Q: What does DFT-PBEsol give for Ba2AlTaO6 (P4/mmm, no. 123)?
A: The C33 is 248.1 GPa, the C44 is 124.0 GPa, the Poisson's ratio ν_H in the Hill approximation is 0.228, the polycrystalline longitudinal sound velocity is 6.563 km/s, the polycrystalline transverse sound velocity is 3.896 km/s and the Debye temperature from elastic constants is 550.5 K.

Q: What does DFT-PBEsol give for CaCdSe2 (R-3m)?
A: The C33 is 90.27 GPa, the C44 is 27.40 GPa, the Poisson's ratio ν_H in the Hill approximation is 0.302, the polycrystalline longitudinal sound velocity is 4.247 km/s, the polycrystalline transverse sound velocity is 2.261 km/s and the Debye temperature from elastic constants is 261.2 K.

Task: estimate the LDA+U result for BNbO4 (I-4, no. 82).
Answer: C33 173.1 GPa, C44 46.88 GPa, Poisson's ratio ν_H in the Hill approximation 0.384, polycrystalline longitudinal sound velocity 8.569 km/s, polycrystalline transverse sound velocity 3.714 km/s and Debye temperature from elastic constants 476.0 K

Q: What does HISS give for RbBiIn2I6 (R3, no. 146)?
A: The C33 is 11.81 GPa, the C44 is 3.97 GPa, the Poisson's ratio ν_H in the Hill approximation is 0.423, the polycrystalline longitudinal sound velocity is 1.720 km/s, the polycrystalline transverse sound velocity is 0.628 km/s and the Debye temperature from elastic constants is 57.90 K.

Task: estimate the DFT-PBEsol result for RuRh2Al3 (P4/mmm, no. 123).
Answer: C33 379.4 GPa, C44 121.0 GPa, direction-averaged Drude plasma frequency 4.880 eV, in-plane Drude plasma frequency 5.022 eV, intraband plasma energy for polarisation parallel to the c axis 4.582 eV and (ρλ)_avg over directions 15.47 10⁻¹⁶ Ω m²

Task: estimate the DFT-PBEsol result for Hf2ZrRh (P4/mmm, no. 123).
Answer: C33 176.2 GPa, C44 74.52 GPa, direction-averaged Drude plasma frequency 4.433 eV, in-plane Drude plasma frequency 4.575 eV, intraband plasma energy for polarisation parallel to the c axis 4.135 eV and (ρλ)_avg over directions 10.78 10⁻¹⁶ Ω m²

Task: estimate the DFT-PBEsol result for K2WO4 (I-42m).
Answer: C33 19.37 GPa, C44 3.45 GPa, Poisson's ratio ν_H in the Hill approximation 0.400, polycrystalline longitudinal sound velocity 2.819 km/s, polycrystalline transverse sound velocity 1.150 km/s and Debye temperature from elastic constants 131.8 K

Q: What does DFT-PBEsol give for ordered Mg2PdSn0.5Ge0.5 (P-6m2, no. 187)?
A: The C33 is 135.1 GPa, the C44 is 32.30 GPa, the Poisson's ratio ν_H in the Hill approximation is 0.296, the polycrystalline longitudinal sound velocity is 4.854 km/s, the polycrystalline transverse sound velocity is 2.613 km/s and the Debye temperature from elastic constants is 327.6 K.

Task: estimate the DFT-PBEsol result for Mg4IrCuIn2 (P-6m2, no. 187).
Answer: C33 114.9 GPa, C44 31.73 GPa, Poisson's ratio ν_H in the Hill approximation 0.316, polycrystalline longitudinal sound velocity 4.333 km/s, polycrystalline transverse sound velocity 2.248 km/s and Debye temperature from elastic constants 280.2 K

Q: What does DFT-r2SCAN give for AgLaF4 (P4/mmm, no. 123)?
A: The C33 is 92.37 GPa, the C44 is 15.14 GPa, the Poisson's ratio ν_H in the Hill approximation is 0.353, the polycrystalline longitudinal sound velocity is 4.363 km/s, the polycrystalline transverse sound velocity is 2.079 km/s and the Debye temperature from elastic constants is 277.1 K.

Q: What does DFT-PBEsol give for ScSb2 (I4/mcm, no. 140)?
A: The C33 is 83.88 GPa, the C44 is 7.59 GPa, the direction-averaged Drude plasma frequency is 4.069 eV, the in-plane Drude plasma frequency is 3.474 eV, the intraband plasma energy for polarisation parallel to the c axis is 5.053 eV and the (ρλ)_avg over directions is 13.88 10⁻¹⁶ Ω m².

Q: What does DFT-PBEsol give for MgAl2Se4 (I-42m, no. 121)?
A: The C33 is 48.16 GPa, the C44 is 20.11 GPa and the Poisson's ratio ν_H in the Hill approximation is 0.299.